Simulation summary

We ran DD-PBE0 on HSE06 geometries on a Ga vacancy defect complexed with Mn substituting for Ga in wurtzite GaN in P6₃mc, No. 186 (charge +1, spin 2, about C1 symmetry, nucleus: Mn with 4 N at 1.68 to 1.86 Å, part of the defect and with the most spin) (remark: not checked against measurements; a state with opposed spins is lower; the ground state is unsure) and found that its manganese-55 quadrupolar coupling constant is -29.4 MHz.